DFT results

When SiHF2 on Rh(100) is calculated with rev-vdW-DF2, the Bader net charge Q_ads is 0.22 e, the work function shift on adsorption at 1 adsorbate per 1.16 nm² is 0.25 eV and the maximum harmonic vibrational wavenumber of the adsorbate is 2128 cm-1.

When the decomposition of surface-bound Ru(CH2CHCHCH2)(CO)3 to surface-bound Ru(CH2CHCHCH)(CO)3 and H on Ru(0001) already carrying 10.1 H adatoms per nm² (cell cross-section 1.59 nm^2) is calculated with rev-vdW-DF2 (remark: this method missed its lab check on clean surfaces' barriers; the search may have missed a lower arrangement of the layer), the transition-state energy relative to the gas-phase reactant is -2.85 eV and the transition-state destabilization relative to the clean surface, both energies referenced to the gas (positive = less stable) is 1.08 eV.

When the aqueous cleavage of the Si-O bond of SiH3-OH by acid hydrolysis with H3O⁺ (3 further explicit waters, etchant at 1 mol/L, associative path) is calculated with ωB97M-V/SMD//B3LYP-D4 (remark: this method missed its lab check; the change with temperature is unreliable; probably too high, as the hydronium must stay beside the bond), the Gibbs free energy barrier at 80 °C (largest rise from the reactants or any preceding minimum) is 54.7 kJ mol⁻¹, the base-10 logarithm of the per-bond Eyring rate in s⁻¹ at 80 °C and an etchant concentration of 1 mol L⁻¹ is 4.8, the Gibbs free energy barrier at 160 °C (largest rise from the reactants or any preceding minimum) is 66.4 kJ mol⁻¹ and the base-10 logarithm of the per-bond Eyring rate in s⁻¹ at 160 °C and an etchant concentration of 1 mol L⁻¹ is 4.9.

We ran r2SCAN meta-GGA on AlN (F-43m, No. 216) (sheared along [-1-12] on (111), cell otherwise free to relax) (remark: not checked against measurements; approximate; only a few wavevectors were tested) and found that its Cauchy stress at the first lattice instability (elastic type) is 23.7 GPa and its engineering shear strain γ at first instability is 18.6 %.